Computed values

We ran WC on cobalt mononitride [P-6m2, no. 187] (remark: doubtful: it includes the strain energy of another functional's geometry) and found that its enthalpy of formation is 0.46 eV per atom.
We ran BLYP on Bi2S2Sb [C2/m, no. 12] (remark: doubtful: it includes the strain energy of another functional's geometry) and found that its enthalpy of formation is -0.15 eV per atom.
We ran rVV10 on Ga4Ir2Sc [R-3m, no. 166] (remark: doubtful: it includes the strain energy of another functional's geometry) and found that its enthalpy of formation is -0.55 eV per atom.
When Au2Fe3 [P4/mmm, no. 123] is calculated with DFT-LDA (remark: doubtful: it includes the strain energy of another functional's geometry), the enthalpy of formation is 0.22 eV per atom.
When AgCeCu2 [P63/mmc] is calculated with r2SCAN meta-GGA (remark: doubtful), the enthalpy of formation is -0.06 eV per atom.
We ran DFT (PBEsol) on FeCo5Al4 [P4/mmm] and found that its enthalpy of formation is -0.50 eV per atom.
When As7B3Ga3In [R3m, no. 160] is calculated with r2SCAN meta-GGA, the enthalpy of formation is -0.04 eV per atom.
When HfHgNi4 [F-43m, no. 216] is calculated with DFT-LDA, the enthalpy of formation is -0.48 eV per atom.
When As4PY5 [Immm, no. 71] is calculated with MS-PBEl (remark: doubtful: it includes the strain energy of another functional's geometry), the enthalpy of formation is -1.66 eV per atom.
When GaNZr6 [R-3, no. 148] is calculated with HSE06 hybrid DFT (remark: doubtful: it includes the strain energy of another functional's geometry), the enthalpy of formation is -0.61 eV per atom.
When OsSi2V5 [P-4m2, no. 115] is calculated with RPA@r2SCAN, the enthalpy of formation is -0.52 eV per atom.
When Co4Ge2Nb3Si2 [Immm, no. 71] is calculated with MACE-MPA-0 (machine-learned potential), the enthalpy of formation is -0.52 eV per atom.
When PdZn4 [Immm, no. 71] is calculated with r2SCAN meta-GGA, the enthalpy of formation is -0.25 eV per atom.
When LaRu3B2 [P6/mmm] is calculated with DFT-LDA (remark: doubtful: it includes the strain energy of another functional's geometry), the enthalpy of formation is -0.41 eV per atom.
We ran r2SCAN meta-GGA on Hg4MgS7Zn2 [Imm2, no. 44] and found that its enthalpy of formation is -0.61 eV per atom.
We ran HSE06 hybrid DFT on CaCoGe2Ni [I-4m2, no. 119] (remark: doubtful: it includes the strain energy of another functional's geometry) and found that its enthalpy of formation is -0.45 eV per atom.
When Co3Mn2Ni2Pt [Pmm2, no. 25] is calculated with r2SCAN meta-GGA, the enthalpy of formation is -0.17 eV per atom.
We ran SG4 on BaSrRhGe [R3m] and found that its enthalpy of formation is -0.50 eV per atom.
We ran HSE06 hybrid DFT on Al6IrNi4Ru [I4mm, no. 107] and found that its enthalpy of formation is -0.84 eV per atom.
We ran r2SCAN meta-GGA on Ge7Si [P-4m2, no. 115] and found that its enthalpy of formation is 0.01 eV per atom.
We ran DFT-LDA on InAlS2 [I-42d] (remark: doubtful: it relaxed to a cell whose proportions differ from the given one's by over 8%) and found that its enthalpy of formation is -0.80 eV per atom.
We ran HSE06 hybrid DFT on AgSi2Ti [P4/nmm, no. 129] and found that its enthalpy of formation is -0.21 eV per atom.
When Ge4SeSn3Te6 [C2/m, no. 12] is calculated with TPSS (remark: doubtful: it includes the strain energy of another functional's geometry), the enthalpy of formation is -0.19 eV per atom.
We ran DFT (PBEsol) on ZrNb2N [P4/nmm] and found that its enthalpy of formation is -0.92 eV per atom.
We ran DFT (PBEsol) on VPt [P4/nmm] and found that its enthalpy of formation is -0.40 eV per atom.
When AgAl2InO4 [P-6m2, no. 187] is calculated with DFT (PBEsol), the enthalpy of formation is -2.13 eV per atom.
When CuGe2PtSr [I-4m2, no. 119] is calculated with DFT (PBEsol), the enthalpy of formation is -0.58 eV per atom.
We ran RPA@r2SCAN on GaMgPt [I4mm, no. 107] (remark: doubtful: it includes the strain energy of another functional's geometry) and found that its enthalpy of formation is -0.64 eV per atom.
When Ru2SnY3 [P4/mmm, no. 123] is calculated with DFT-LDA, the enthalpy of formation is -0.48 eV per atom.
We ran DFT (PBEsol) on O6Sn2TaZr [R3m, no. 160] and found that its enthalpy of formation is -2.25 eV per atom.
When C4NbRu5 [P4/mmm, no. 123] is calculated with DFT-LDA, the enthalpy of formation is 0.75 eV per atom.
We ran WC on ZnIn2GeO6 [P4/mmm] (remark: doubtful: it includes the strain energy of another functional's geometry) and found that its enthalpy of formation is -1.02 eV per atom.